Simulation summary

cubic FeGa₄ (No. 229)
functional: DFT (r2SCAN)
crystallographic density D_x: 6.53 g cm⁻³
energy relative to the most stable decomposition products: 5 meV atom⁻¹
cohesive energy: 3.28 eV/atom
DOS at E_F: 0.29 per eV per atom

cubic indium germanate (No. 227)
functional: DFT (r2SCAN)
crystallographic density D_x: 7.00 g cm⁻³
energy relative to the most stable decomposition products: -8 meV atom⁻¹
cohesive energy: 4.79 eV/atom

CuAl3P2Se2 (P-4m2)
functional: DFT (r2SCAN)
crystallographic density D_x: 3.60 g cm⁻³
energy relative to the most stable decomposition products: 6 meV atom⁻¹
cohesive energy: 4.06 eV/atom

rhombohedral Zn₃Al₂ (No. 166)
functional: DFT (r2SCAN)
crystallographic density D_x: 5.50 g cm⁻³
energy relative to the most stable decomposition products: 28 meV atom⁻¹
cohesive energy: 2.29 eV/atom
DOS at E_F: 0.26 per eV per atom